DFT results

compound  symmetry  functional  thin-film extinction coefficient (k) at λ = 365 nm  film n at 365 nm
bridgmanite (MgSiO3)  Pnma  r2SCAN with the gap of HSE06, with independent particles  0.00  1.77
cubic V6RhSi  Pm-3  r2SCAN+rVV10, with independent particles  3.30  2.60
trigonal Hg2SeS  P3221  r2SCAN with the gap of HSE06, with independent particles  0.68  3.97
orthorhombic TaNbReB4  Imm2  r2SCAN, with independent particles  2.47  2.56
rhombohedral PbTe2  R-3m  r2SCAN, with independent particles  2.17  2.40
tetragonal Y4Cu2AuSb8  I-42m  r2SCAN+rVV10, with independent particles  2.89  2.44
hexagonal SrNiSi  P-6m2  r2SCAN, with independent particles  1.48  1.43
Pd4As  P-421c  r2SCAN, with independent particles  2.29  2.09